Calculated properties

r²SCAN+rVV10 run on YMg3Ni (space group Cmcm, No. 63) finished: average surface energy of the equilibrium crystal shape = 1.056 J/m², surface area fraction of the dominant form on the equilibrium crystal shape = 37 %, flatness of the Wulff polyhedron = 1.04, elongation ratio of the Wulff shape = 1.01, Wadell sphericity of the Wulff polyhedron = 0.94, 5 nm particle formation energy = 0.017 eV/atom
r²SCAN+U+rVV10 run on ZnMnCl4 (space group Cmcm) (remark: with most of the surface rearranged) finished: average surface energy of the equilibrium crystal shape = 0.25 J/m², surface area fraction of the dominant form on the equilibrium crystal shape = 48 %, flatness of the Wulff polyhedron = 1.404, elongation ratio of the Wulff shape = 1.13, Wadell sphericity of the Wulff polyhedron = 0.90, 5 nm particle formation energy = -1.419 eV/atom
DFT-r2SCAN run on rock-salt ScSe finished: average surface energy of the equilibrium crystal shape = 0.443 J/m², surface area fraction of the dominant form on the equilibrium crystal shape = 100 %, flatness of the Wulff polyhedron = 1, elongation ratio of the Wulff shape = 1, 5 nm particle formation energy = -1.718 eV/atom
DFT-r2SCAN run on Dy3Lu2Te7 (space group C2/m) finished: average surface energy of the equilibrium crystal shape = 0.44 J/m², surface area fraction of the dominant form on the equilibrium crystal shape = 57 %, flatness of the Wulff polyhedron = 1.073, elongation ratio of the Wulff shape = 1.03, Wadell sphericity of the Wulff polyhedron = 0.85, 5 nm particle formation energy = -1.455 eV/atom
DFT-r2SCAN run on C15 ScNi2 finished: average surface energy of the equilibrium crystal shape = 2.077 J/m², flatness of the Wulff polyhedron = 1, elongation ratio of the Wulff shape = 1, Wadell sphericity of the Wulff polyhedron = 0.99, 5 nm particle formation energy = -0.277 eV/atom
vdW-DF-cx run on SrCu (space group P63/mmc, No. 194) finished: average surface energy of the equilibrium crystal shape = 0.59 J/m², surface area fraction of the dominant form on the equilibrium crystal shape = 34 %, flatness of the Wulff polyhedron = 1.85, elongation ratio of the Wulff shape = 1, Wadell sphericity of the Wulff polyhedron = 0.89, 5 nm particle formation energy = 0.061 eV/atom
DFT-r2SCAN run on ZrNb3Al2C2 (space group Cm, No. 8) finished: average surface energy of the equilibrium crystal shape = 2.23 J/m², flatness of the Wulff polyhedron = 1.02, elongation ratio of the Wulff shape = 1.06, Wadell sphericity of the Wulff polyhedron = 0.93, 5 nm particle formation energy = -0.388 eV/atom
r²SCAN+rVV10 run on Sc5Se7 (space group P-1) finished: average surface energy of the equilibrium crystal shape = 0.656 J/m², surface area fraction of the dominant form on the equilibrium crystal shape = 28 %, flatness of the Wulff polyhedron = 1.1, elongation ratio of the Wulff shape = 1.08, Wadell sphericity of the Wulff polyhedron = 0.86, 5 nm particle formation energy = -1.836 eV/atom
r²SCAN+rVV10 run on CaNi4Zn (space group Cmmm, No. 65) finished: average surface energy of the equilibrium crystal shape = 1.956 J/m², surface area fraction of the dominant form on the equilibrium crystal shape = 21 %, flatness of the Wulff polyhedron = 1.04, elongation ratio of the Wulff shape = 1.11, Wadell sphericity of the Wulff polyhedron = 0.96, 5 nm particle formation energy = 0.053 eV/atom
DFT-PBEsol run on YAl (space group Cmcm) finished: average surface energy of the equilibrium crystal shape = 1.15 J/m², surface area fraction of the dominant form on the equilibrium crystal shape = 38 %, flatness of the Wulff polyhedron = 1.088, elongation ratio of the Wulff shape = 1.09, Wadell sphericity of the Wulff polyhedron = 0.93, 5 nm particle formation energy = -0.193 eV/atom
DFT-r2SCAN run on NaCN2H (space group Pbcm, No. 57), face: (0 1 0) finished: average surface energy of the equilibrium crystal shape = 0.29 J/m², flatness of the Wulff polyhedron = 1.02, elongation ratio of the Wulff shape = 1.67, Wadell sphericity of the Wulff polyhedron = 0.906, 5 nm particle formation energy = -0.321 eV/atom, relative area of the {010} form in the equilibrium morphology = 0.0 %
DFT-r2SCAN run on Ti4GaC2 (space group P63/mmc) finished: average surface energy of the equilibrium crystal shape = 2.266 J/m², surface area fraction of the dominant form on the equilibrium crystal shape = 49 %, flatness of the Wulff polyhedron = 1, elongation ratio of the Wulff shape = 1, Wadell sphericity of the Wulff polyhedron = 0.93, 5 nm particle formation energy = -0.554 eV/atom
DFT-PBEsol run on PbCu2SiS4 (space group P3221, No. 154) finished: average surface energy of the equilibrium crystal shape = 0.38 J/m², surface area fraction of the dominant form on the equilibrium crystal shape = 38 %, flatness of the Wulff polyhedron = 1, elongation ratio of the Wulff shape = 1.05, Wadell sphericity of the Wulff polyhedron = 0.91, 5 nm particle formation energy = -0.441 eV/atom
r²SCAN+rVV10 run on ordered Mg0.75Zn0.25Te (space group I-42m, No. 121) finished: average surface energy of the equilibrium crystal shape = 0.457 J/m², surface area fraction of the dominant form on the equilibrium crystal shape = 67 %, flatness of the Wulff polyhedron = 1, elongation ratio of the Wulff shape = 1, Wadell sphericity of the Wulff polyhedron = 0.90, 5 nm particle formation energy = -0.772 eV/atom
r²SCAN+rVV10 run on La5AsS4 (space group C2/m) finished: average surface energy of the equilibrium crystal shape = 0.821 J/m², flatness of the Wulff polyhedron = 1.01, elongation ratio of the Wulff shape = 1, Wadell sphericity of the Wulff polyhedron = 0.81, 5 nm particle formation energy = -2.151 eV/atom
DFT-r2SCAN run on GaCrO3 (space group R32, No. 155) finished: average surface energy of the equilibrium crystal shape = 1.65 J/m², surface area fraction of the dominant form on the equilibrium crystal shape = 50 %, flatness of the Wulff polyhedron = 1.171, elongation ratio of the Wulff shape = 1, Wadell sphericity of the Wulff polyhedron = 0.92, 5 nm particle formation energy = -2.102 eV/atom
DFT-r2SCAN run on TiTaN (space group Pmn21) finished: average surface energy of the equilibrium crystal shape = 2.68 J/m², surface area fraction of the dominant form on the equilibrium crystal shape = 35.8 %, flatness of the Wulff polyhedron = 1.01, elongation ratio of the Wulff shape = 1.13, Wadell sphericity of the Wulff polyhedron = 0.94, 5 nm particle formation energy = -0.995 eV/atom
r²SCAN+rVV10 run on Li2ZnSnTe4 (space group I-42m, No. 121), face: (1 1 8) (remark: with most of the surface rearranged) finished: average surface energy of the equilibrium crystal shape = 0.44 J/m², surface area fraction of the dominant form on the equilibrium crystal shape = 37 %, flatness of the Wulff polyhedron = 1.01, elongation ratio of the Wulff shape = 1, Wadell sphericity of the Wulff polyhedron = 0.96, 5 nm particle formation energy = -0.527 eV/atom
DFT-r2SCAN run on RuNbO4 (space group Cmmm, No. 65) finished: average surface energy of the equilibrium crystal shape = 1.16 J/m², surface area fraction of the dominant form on the equilibrium crystal shape = 26 %, flatness of the Wulff polyhedron = 1.37, elongation ratio of the Wulff shape = 1, Wadell sphericity of the Wulff polyhedron = 0.92, 5 nm particle formation energy = -1.928 eV/atom
DFT-PBEsol run on ZrGeTe (space group P4/nmm, No. 129) finished: average surface energy of the equilibrium crystal shape = 0.57 J/m², surface area fraction of the dominant form on the equilibrium crystal shape = 63 %, flatness of the Wulff polyhedron = 3.742, elongation ratio of the Wulff shape = 1, Wadell sphericity of the Wulff polyhedron = 0.70, 5 nm particle formation energy = -0.746 eV/atom
DFT-r2SCAN run on SrThO3 (space group Pnma, No. 62) finished: average surface energy of the equilibrium crystal shape = 1.00 J/m², surface area fraction of the dominant form on the equilibrium crystal shape = 43 %, flatness of the Wulff polyhedron = 1.032, elongation ratio of the Wulff shape = 1.02, Wadell sphericity of the Wulff polyhedron = 0.93, 5 nm particle formation energy = -3.494 eV/atom
DFT-r2SCAN run on rock-salt LaO (space group Fm-3m, No. 225) finished: average surface energy of the equilibrium crystal shape = 0.92 J/m², surface area fraction of the dominant form on the equilibrium crystal shape = 63 %, flatness of the Wulff polyhedron = 1, elongation ratio of the Wulff shape = 1, Wadell sphericity of the Wulff polyhedron = 0.899, 5 nm particle formation energy = -2.926 eV/atom
DFT-PBEsol run on Co3In2O8 (space group C2/m, No. 12) finished: average surface energy of the equilibrium crystal shape = 1.268 J/m², flatness of the Wulff polyhedron = 1.03, elongation ratio of the Wulff shape = 1.01, 5 nm particle formation energy = -1.186 eV/atom
r²SCAN+rVV10 run on Hf2TiO6 (space group Pbcn) finished: average surface energy of the equilibrium crystal shape = 1.589 J/m², flatness of the Wulff polyhedron = 1.12, elongation ratio of the Wulff shape = 1.04, 5 nm particle formation energy = -3.535 eV/atom